DFT results

At the r²SCAN level, Cd2MgHg2ZnS6 (space group No. 8) ((001)-plane biaxial strain: -3%, cell clamped out of plane) shows a mean nearest-neighbor separation of 2.407 Å, a minimum distance from Hg to its nearest neighbors of 2.486 Å and a maximum first-shell bond length around mercury of 2.529 Å.